Calculated properties

Q: What does r²SCAN give for Au3Ag4Cu2Sn3 (space group P3m1)?
A: The ΔH_f is 0.1 eV per atom.

Q: What does HSE06 give for Mn5Te4 (manganese telluride) (space group I4/m) (AFM, alternating (001) planes)?
A: The magnetization M is 0.0 Bohr magnetons per atom.